HSE06+D3(BJ) run on monoclinic AgNCS (P21/m) finished: Γ-point frequency of the computational cell's topmost phonon branch = 2192 cm^-1
SevenNet-0 (machine-learned potential) run on monoclinic OsFeP4 (P2/m) finished: Γ-point frequency of the computational cell's topmost phonon branch = 399.4 cm^-1
r2SCAN run on CdZnTe2 (Pmc21) finished: Γ-point frequency of the computational cell's topmost phonon branch = 176.1 cm^-1
r2SCAN run on orthorhombic Cs2CaI3Cl (Immm) finished: Γ-point frequency of the computational cell's topmost phonon branch = 257.6 cm^-1, alloy formation enthalpy from the I4/mmm parent compounds Cs2CaI4 and Cs2CaCl4 = -16.76 meV/atom